Calculated properties

| formula | case | theory | remark | nuclear quadrupole coupling constant C_Q of ⁷¹Ga [MHz] | electric field gradient asymmetry parameter |
|---|---|---|---|---|---|
| InGaZnO4 in the amorphous state | Ga atom (bonded to 5 O; 3.29 Å from the defect) at interstitial H (charge +1; as a hydroxyl; nearest metals Zn at 2.2 Å, Ga at 2.3 Å, In at 2.4 Å, In at 2.6 Å and Zn at 2.7 Å) | r2SCAN | such values missed their lab check; a learned potential made the glass | -19.4 | 0.36 |